tetragonal silver scandium iodide (AgScI₄) (No. 82), at 3 gigapascals by DFT (r2SCAN) → lattice constant a 6.102 Å, lattice constant c 11.42 Å, density 5.157 g/cm³, mean distance to the nearest neighbour 2.711 Å, mean distance from the Sc site to its 4 nearest neighbours 2.698 Å